Simulation summary

- wurtzite zinc monoxide [No. 186], pair made of a S atom occupying an O lattice site and an Ag atom occupying a Zn lattice site, charge 0, nearly C3v symmetry, local vibrational mode: the 3rd highest of 3, in a phonon gap: r²SCAN mode kinetic energy fraction on the defect S 0.73, largest single-atom fractional contribution to the mode kinetic energy among the 3 Zn neighbors 2.26 Å away from the S of the defect 0.13, kinetic energy fraction of the mode localized on the 2nd largest contributor of the 3 Zn neighbors at 2.26 Å from the defect S 0.05, fraction of the mode's kinetic energy on a Zn atom 2.26 Å from the defect's S atom (3rd largest fraction among 3 such atoms) 0.04, inclination to the c axis of the motion of the sulfur atom in the defect 83 degrees
- carborundum [No. 186], F on C's site at the C core of the Frank partial of vacancy type, polytype 4H, Burgers vector b = 1/4[0001], line sense ⟨11-20⟩, fault lying in (0001), best core structure located, defects 12.3 Å apart along the core: r²SCAN (remark: this method missed its lab check in Si) binding energy to the dislocation in charge state +1 (positive = attractive) 4.24 eV, binding energy to the dislocation in charge state 0 (positive = attractive) 5.42 eV
- isolated Co adatom at the B-type step (triangular microfacet) on Ru(0001): transition-state theory on RPBE with PBEsol's prefactor (remark: the same calculation in r2SCAN+rVV10 missed its lab check on barriers) terrace site-to-site jump frequency per path at 25 °C 1.3e+08 s⁻¹, terrace site-to-site jump frequency per path at 100 °C 1e+09 s⁻¹, terrace site-to-site jump frequency per path at 250 °C 1e+10 s⁻¹, terrace site-to-site jump frequency per path at 400 °C 3.8e+10 s⁻¹
- reaction Si3H8* → SiH3SiHSiH3* + H* on Si-terminated tetragonal MoSi2(112) precovered with 1.8 C6H6 per nm², cell cross-section 1.65 nm^2: harmonic transition-state theory on RPBE//rev-vdW-DF2 (remark: an adsorbed state may be short-lived) log10 of the reverse rate constant in s⁻¹ at 300 °C, per site at unit coverages -0.4
- wurtzite gallium mononitride, pair made of a P atom occupying a N lattice site and a Ca atom occupying a Ga lattice site, total magnetic moment 0 μB for q = +3 and 1 μB for q = +2, metastable configuration at q = +2: DD-r²SCAN (remark: it has rearranged away from the named sites; one charge is never the lowest (negative U); the same atoms are lower as another defect; a lower electronic state was found; the carrier changes its orbital on the way; one vibration describes it poorly; such barriers missed their lab check, and real ones can be far lower) Eb (Marcus), electron capture, q = +3 0.10 eV, hole capture barrier Eb (classical, CCD, initial charge state q = +2) 0.69 eV, Marcus hole-capture barrier, q = +2 0.14 eV
- SrTiO3 glass, reaction Ti-O + H2 → Ti-H + H-O of one molecule with one Ti-O bond, single site picked for low TS energy, d(Ti–O) = 1.79 Å, attacked Ti coordination 5 O, leaving O coordination 1 Ti + 3 Sr, angles to the bond at that O = 108°, 119°, 131°: rev-vdW-DF2 on r²SCAN+rVV10 geometries (remark: barely checked against measurements; a learned potential made the glass; other bonds change too; probably about 0.2 eV too low, to judge by coupled cluster on molecules; the search is unsure in glasses with a metal; reducing the cations instead may be far more favourable; the attacked bond doesn't fully break) energy of the activated complex relative to the free gas and the bare glass 0.82 eV
- GdScO3 with the perovskite structure, (110) film, biaxial ε∥ = -2%, SG Pnma, pc axes a ≤ b, monodomain, 0 K, const. strain: PBEsol (remark: not checked against measurements) large-signal εr (E ⊥ film plane, ±1 MV/cm) 22.9, field-induced polarization perpendicular to the film at 1 MV/cm 1.94 μC/cm2, electrostatic energy density stored at 1 MV/cm along the film normal 0.98 J/cm³
- amorphous La2Si2O7, reaction Si-O + NH3 → Si-NH2 + H-O of one molecule with one Si-O bond, at one 1.63 Å bond picked for a low transition state, with the attacked Si bonded to 4 O, and the leaving O to 1 Si and 2 La at angles of 100° and 130° to the bond: transition-state theory on r²SCAN+rVV10 (remark: not checked against measurements; a learned potential made the glass; other bonds change too; may be several orders of magnitude too high; the search is unsure in glasses with a metal; the highest of 3 saddles; includes the molecule's move from another atom, where it may react more easily; rough, as the saddle's unstable mode wasn't resolved; no tunnelling or back reaction) log₁₀ k (k in s⁻¹, from the reactant complex, 25 °C) -2.4
- Si3H8* → SiH3SiH2* + SiH3* on Cl-precovered, Si-terminated NiSi2(111) (8.7 Cl/nm²), cell cross-section 1.15 nm^2: harmonic transition-state theory on r²SCAN+rVV10//rev-vdW-DF2 (remark: the same calculation in rev-vdW-DF2 missed its lab check on clean surfaces' barriers; the surface itself rearranges; no saddle, and the path may rise further) log10 of the forward rate constant in s⁻¹ at 200 °C -16.4, log10 of the forward rate constant in s⁻¹ at 300 °C -11.1, log10 of the forward rate constant in s⁻¹ at 400 °C -7.3, log10 of the reactive sticking coefficient at 300 °C, neglecting site blocking by the layer -24.5
- quartz (silicon(IV) oxide) [No. 154], pair made of a Sn atom occupying a Si lattice site and an Al atom occupying a Si lattice site, overall spin moment 0 μB when the defect charge is -1, 1 μB when it is -2: r²SCAN (remark: the same atoms are lower as another defect; the pair isn't bound at some charges; the carrier changes its orbital on the way; from an extrapolated curve; such barriers missed their lab check, and real ones can be far lower) classical e⁻ capture barrier (CCD curve crossing, q_initial = -1) 0.35 eV, Eb (Marcus), electron capture, q = -1 0.33 eV, Marcus hole-capture barrier, q = -2 2.47 eV
- h-boron nitride, pair made of a B monovacancy and a C atom occupying a N lattice site, at the measured lattice, charge -1, spin 1/2, about C1 symmetry, nucleus: B with 3 N at 1.42 to 1.47 Å, 2.4 Å from the atom with the most spin: PBEsol on HSE06 geometries (remark: a lower, rearranged state exists) isotropic ¹¹B hyperfine coupling constant -0.01 MHz, dipolar hyperfine coupling T of ¹¹B (A∥ = a_iso + 2T) 2.00 MHz, e²qQ/h for ¹¹B 3.42 MHz, site spin magnetisation (Voronoi-cell integration) 0.033 electrons
- hafnium zirconate [No. 7], pair made of a Ti atom occupying a Hf lattice site and a F atom occupying an O lattice site, ferroelectric orthorhombic phase with alternating (001) planes of Hf and Zr, q = 0, S = 1/2, at the O site neighboring 2 Hf and 1 Zr at 2.11 Å on average, near-C1 symmetry: r²SCAN on HSE06 geometries summed spin population Σρ(F) 0.01 electrons, summed spin population Σρ(Hf) 0.01 electrons, summed spin population Σρ(O) 0.06 electrons, summed spin population Σρ(Ti) 0.89 electrons, summed spin population Σρ(Zr) 0.03 electrons
- a 2-atom Mg cluster on bare InP(110), unreacted with the surface: HSE06+D3(BJ)//r²SCAN+rVV10 (remark: the same calculation in r2SCAN+rVV10 missed its lab check; the flat form isn't level) ΔE(upright or heaped − flat-lying) 0.77 eV
- gaseous SiF2(NH2), name: amidodifluorosilicon: binary-encounter-Bethe (BEB) theory on G0W0 levels//ωB97X-D3(BJ) (remark: this method missed its lab check) maximum of the total ionization cross section σ_ion(E) for electron collisions 7.54 Å²
- O-deficient, N-doped tetragonal Hf0.5Zr0.5O2 (P42/nmc) with 3.12% N on anion sites and 1.56% compensating vacancies on O sites, Hf16Zr16O61N2 SQS supercell, one configuration, matched to the polar phase's (111) plane at -2% biaxial strain, own lowest-energy orientation: r²SCAN+rVV10 (remark: the tetragonal cell is distorted, and is tetragonal only on average) Z*(Hf), mean 5.26 e, Z*(Zr), mean 5.34 e, Z*(O), mean -2.67 e, Z*(N), mean -3.28 e
- gaseous As(NHMe)3, name: tris(methylamino)arsine: binary-encounter-Bethe (BEB) theory on Hartree-Fock orbitals with an ωB97M-V threshold (remark: not checked against measurements) σ_ion (total, electron impact, 10 eV) 0.419 Å², σ_ion (total, electron impact, 12 eV) 1.22 Å², σ_ion (total, electron impact, 15 eV) 2.90 Å², σ_ion (total, electron impact, 20 eV) 6.81 Å², σ_ion (total, electron impact, 30 eV) 12.8 Å², σ_ion (total, electron impact, 50 eV) 17.9 Å²
- amorphous Al2O3 with an orthorhombic Hf0.5Zr0.5O2(100) overlayer, Zr atom (bonded to 6 O at 2.01 to 2.24 Å; 2.4 Å from the defect's centre; 1.5 Å into the orthorhombic Hf0.5Zr0.5O2 from the interface) at an O vacancy (charge +2; at the interface) in a stack: r²SCAN ΔSCF on HSE06 geometries (remark: atoms' shifts narrowly missed their lab check; one small model of the interface; the alloy is an ordered stand-in) Zr 3d binding energy shift with respect to the same atom without the defect 0.14 eV
- pristine monoclinic HfO2(001), surface Hf atom (bonded to 4 O and H; 0.9 Å below the adsorbate-free surface's top heavy atom) beside intact adsorbed B2H6, areal coverage of 0.95 per square nanometer: r²SCAN+rVV10 (remark: the surface is metastable, as it has a lower form; at best metastable, as a reacted form is lower; a bond of the surface opens) smallest bond length d(Hf–O) 1.90 Å, maximum Hf–O bond length 2.08 Å, d_Hf-H 2.20 Å
- amorphous Ga-Zn mixed oxide with a molar Ga-to-Zn ratio of 1:2, O atom (bonded to 1 Ga and 2 Zn; 3.15 Å from the defect) at an O vacancy (charge +2; the missing O was bonded to 1 Ga and 2 Zn; nearest metals Zn at 2.0 Å, Ga at 2.0 Å, Zn at 2.2 Å, Ga at 3.2 Å and Zn at 3.2 Å): LAK on r²SCAN geometries (remark: such values missed their lab check; a learned potential made the glass; includes a lasting rearrangement of the glass) C_Q(¹⁷O) 4.15 MHz
- cubic gallium monoarsenide, pair made of an O atom occupying an As lattice site and a N atom occupying an As lattice site, charge 0, spin 1/2, about Cs symmetry, nucleus: O with 3 Ga at 1.99 to 2.00 Å, part of the defect, 3.26 Å from the atom with the most spin: HSE06 (remark: this charge is never the stable one) isotropic ¹⁷O hyperfine constant A_iso -53.2 MHz, ¹⁷O dipolar hyperfine coupling T (A∥ = a_iso + 2T) -4.33 MHz, ¹⁷O NQCC 7.27 MHz, asymmetry parameter of the electric-field-gradient (EFG) tensor 0.03, site spin magnetisation (Voronoi-cell integration) 0.055 electrons, l = 0 projected spin population in the atom's PAW sphere 0.006 electrons
- beta-Si3N4 [P63/m], B on Si's site next to Ge on Si's site, charge 0, spin 1/2, about Cs symmetry, nucleus: Si with 4 N at 1.72 to 1.74 Å, 3.5 Å from the atom with the most spin, mean of 2 alike: r²SCAN on HSE06 geometries (remark: the isotropic part lacks core polarization) isotropic hyperfine constant a(²⁹Si) 4.32 MHz, ²⁹Si anisotropic hyperfine parameter b (with A∥ = a + 2b) -0.40 MHz
- interstitial hydrogen near the interface between nitrided SiO2 and 4H-SiC(11-20), 4.9 Å from interface 2 in a-SiO2, bonded to 1 O for q = +1 and to 1 Si for q = -1: HSE06 (remark: one site in one model; its depth differs with its charge) total spin moment in charge state -1 0.00 μB, nearest-neighbour distance of the H atom (H–Si), q = -1 1.518 Å, net atomic charge on the H atom from IAO population analysis, charge state -1 -0.29 e
- bixbyite dysprosium(III) oxide, Ru atom occupying a Dy lattice site, Wyckoff 8a site, 6-fold coordinated by O, mean neighbour distance 2.28 Å: r²SCAN Bader charge of the Ru atom in charge state +4 2.31 e, Bader charge of the Ru atom in charge state +3 2.23 e, Bader charge of the Ru atom in charge state +2 2.12 e, Bader charge of the Ru atom in charge state +1 1.84 e, Bader charge of the Ru atom in charge state 0 1.49 e, Bader charge of the Ru atom in charge state -1 1.06 e
- zinc-blende gallium monophosphide [No. 216], pair made of a H interstitial and a N atom occupying a P lattice site, charge 0, spin 1/2, about C3v symmetry, nucleus: P with 4 Ga at 2.36 Å, 4.32 Å from the atom with the most spin, mean of 3 alike: HSE06 (remark: the isotropic part lacks core polarization) ³¹P Fermi contact hyperfine constant -3.39 MHz, ³¹P anisotropic hyperfine coupling constant b (A∥ = a + 2b) 0.39 MHz
- Al3Ti [I4/mmm], antisite disorder, D022 structure, long-range order parameter 0.89, where 1 is ordered and 0 random, begun with parallel moments: PBEsol (remark: relaxed without spin) approximate relative contribution of titanium to the PDOS at EF 88 %, approximate relative contribution of aluminum to the PDOS at EF 12 %
- otherwise H-saturated Ge(001)(2×1), reaction InCl3(g) → InCl2* + Cl* (dissociative adsorption) at the two atoms of one dimer (bare Ge and bare Ge), periodic surface cell, 2.56 nm²: r²SCAN+rVV10 product-state bond length of the newly formed In–Ge bond 2.57 Å, product-state bond length of the newly formed Cl–Ge bond 2.19 Å
- gaseous Zr(NH2)3(NMe2), name: triamido(dimethylamido)zirconium: binary-encounter-Bethe (BEB) theory on G0W0 levels//ωB97X-D3(BJ) (remark: not checked against measurements) σ_ion (total, electron impact, 10 eV) 0.666 Å², σ_ion (total, electron impact, 12 eV) 1.98 Å², σ_ion (total, electron impact, 15 eV) 4.61 Å², σ_ion (total, electron impact, 20 eV) 9.64 Å², σ_ion (total, electron impact, 30 eV) 16.4 Å², σ_ion (total, electron impact, 50 eV) 21.9 Å²
- reaction [CH3][N]1[SiH]2[N]([CH3])[C]12[CH3]* → cyclo[C(CH3)N(CH3)SiHN(CH3)]* on Ni(111): harmonic transition-state theory on rev-vdW-DF2 (remark: this method missed its lab check on barriers; it probably has a faster way to split; further bonds break past the saddle) log10 of the forward rate constant in s⁻¹ at 200 °C 4.1, log10 of the forward rate constant in s⁻¹ at 300 °C 5.3, log10 of the forward rate constant in s⁻¹ at 400 °C 6.1, log10 of the reactive uptake coefficient per gas-surface collision at T = 300 °C 0.0
- amorphous Ga-Zn oxide (Ga:Zn = 1:1), O atom (bonded to 2 Ga and 2 Zn; 3.05 Å from the defect) at an O vacancy (charge 0; the missing O was bonded to 1 Ga and 2 Zn; nearest metals Ga at 1.4 Å, Zn at 1.5 Å, Zn at 1.8 Å, Ga at 3.3 Å and Ga at 3.4 Å): LAK on r²SCAN geometries (remark: such values missed their lab check; a learned potential made the glass) C_Q(¹⁷O) -3.18 MHz
- CoCp(CO)2/SiH4 thermal ALD process for CoSi2 on Co/Si-terminated CoSi2(110), doses: 10 Pa for 2 s then 100 Pa for 10 s, with 5 s purges: a mean-field microkinetic model on optB88-vdW//rev-vdW-DF2 (worse than guessing on published processes) (remark: this model missed its lab check; the precursor already loosens a ligand as it lands; the model has no sink for the precursor's carbon, so any that stays limits growth; no growth of CoSi2, with solid SiC favoured; that may be false, as this functional puts deposition too far uphill) net Co deposition per ALD cycle at 100 °C 0.00 atoms/nm², net Si deposition per ALD cycle at 100 °C 0.00 atoms/nm²
- the reaction Si3H8* + F* → SiH3SiH2SiH2* + HF* on Si-terminated tetragonal WSi2(112) precovered with 14.5 F per nm², 1.24 nm² cell: RPBE//rev-vdW-DF2 (remark: not checked against measurements; the surface itself rearranges; the layer rearranges into a lower form than its reference; the layer rearranges into a higher form than its reference, and a lower one may exist; the layer has a lower arrangement that the search missed; may include a further rebuilding of the surface) ΔEr (each adsorbed species calculated separately) 0.15 eV
- chlorine-on-oxygen substitutional defect in InGaZnO4 (amorphous), oxygen position formerly bound to one zinc (1.97 Å) and three indium atoms (2.06, 2.20, 2.21 Å): DD-PBE0 (remark: a learned potential made the glass; not checked against measurements; one site in one model) Fermi level, counted upwards from the conduction band minimum, at which the ion takes two electrons and parts into a neutral O vacancy and a distant ion (charge +1) -0.48 eV